AM05 predicts that LiMgBi [No. 166] has an electron effective mass of 0.06 m_0.
r²SCAN gives ScPS2 [No. 8] an electron effective mass of 0.43 m_0.
GGA-PBEsol predicts that YAlCO [No. 186] has an electron effective mass of 0.47 m_0.
r²SCAN predicts that Mg2AsP3 [No. 5] has an electron effective mass of 0.20 m_0.
HLE16 predicts that Be3Cd2Zn2Te7 [No. 160] has an electron effective mass of 0.20 m_0.
LDA predicts that CsClF6 [No. 148] has an electron effective mass of 2.63 m_0.
GGA-PBEsol predicts that Rb2AcYTeS3 [No. 6] (remark: doubtful) has an electron effective mass of 0.53 m_0.
GGA-PBEsol gives Lu2BiSbO6 [No. 146] an electron effective mass of 0.73 m_0.
r²SCAN gives MgPb2S2Se [I4/mmm] an electron effective mass of 0.28 m_0.
MS2 predicts that InAl2PAs2 [No. 119] has an electron effective mass of 0.34 m_0.
GAM predicts that CsRb4AgO2Te [P4/mmm] has an electron effective mass of 0.48 m_0.
HSE gives Ca4N2BrI [No. 166] an electron effective mass of 0.54 m_0.